Simulation summary

Formula  Symmetry  Case  Functional  Remark  Result
Y4Co3IO14  R-3m, No. 166  -  r2SCAN+U  the magnetic order is undecided  net moment 0.1 μB/atom
La4H7  P-43m, No. 215  -  r²SCAN  -  bulk modulus 58 GPa
Be4VO5(11-20) slab  P3m1, No. 156  -  r2SCAN+U  -  surface energy 1.2 J/m2
ZnScNb2N5  P3m1, No. 156  -  r²SCAN  -  largest atomic moment 0.15 μB; magnetisation 0.01 T; size of the spin polarisation at Fermi level 13 %; lead of parallel spins over the best other order 11 meV per magnetic atom
Ti3C  P-3m1, No. 164  -  r²SCAN  -  energy of formation -0.5 eV/atom
WSe4  C2/m, No. 12  treated as non-magnetic  r2SCAN+rVV10  -  energy of formation -0.3 eV/atom
Fe2O(PO4)  I41md, No. 109  -  a study of an altermagnet's splitting in HSE06 (with r2SCAN+U's k-mesh correction)  from a coarse k-mesh  mean altermagnetic splitting in HSE06 0.294 eV
CoRh2Te6  C2/m, No. 12  -  r2SCAN+rVV10  -  density 8.12 g/cm³; cohesive energy 3.88 eV/atom; states at Fermi level 0.221 per eV per atom
Cu2ZnSiO4  I-42m, No. 121  -  HSE  -  calculated band gap 1.3 eV
Cr5VO10  P-1, No. 2  -  r2SCAN+U  -  net moment 0.0 μB/atom
MgV4O5  C2/m, No. 12  -  r2SCAN+U  -  density 5.16 g/cm³; energy above competing phases 14 meV/atom
FrFe2Cl7  P21/m  -  r2SCAN+U  -  calculated band gap 2.1 eV
Ge2WSe7  P1  -  r2SCAN+rVV10  -  energy of formation -0.3 eV/atom
MgNiFeSnSe4  Cmcm  -  r2SCAN+rVV10  -  volume 22 Å³/atom
Co2Pd  P-3m1, No. 164  -  r²SCAN  -  volume 12 Å³/atom
Be4AlO4N  R-3m, No. 166  -  r²SCAN  -  net moment 0.0 μB/atom
SrPdF6  R-3, No. 148  -  r²SCAN  -  shear modulus 30 GPa; Young's modulus 77 GPa
Th2ScCPO2  R3m, No. 160  -  r²SCAN  -  density 7.92 g/cm³; energy above competing phases 183 meV/atom; cohesive energy 6.98 eV/atom
AlRuVO5  P21/c  -  r2SCAN+U  -  net moment 0.0 μB/atom
MoSi(103) slab  P4/nmm, No. 129  -  r²SCAN  -  surface energy 2.6 J/m2
NaFeI4  I-4, No. 82  -  r2SCAN+U+rVV10, by a search for non-collinear orders  -  net moment with spins free to turn 0.00 μB per formula unit
CsRb2As  Fm-3m  (111) surface  r²SCAN  may be polar  surface energy 0.3 J/m2
AgZn2InS4  P-3m1, No. 164  -  r2SCANh  -  net moment 0.0 μB/atom
YScO2(O2)  P2/c  -  r²SCAN  -  net moment 0.0 μB/atom